Simulation summary

Compound	Space group	Functional	Average volume per atom [A^3/atom]
ZrTiN2O	Cc	MACE-MPA-0 (machine-learned potential)	12.0
Ge1 Sb1 Sc1 Te4	R3m	rev-vdW-DF2	30.3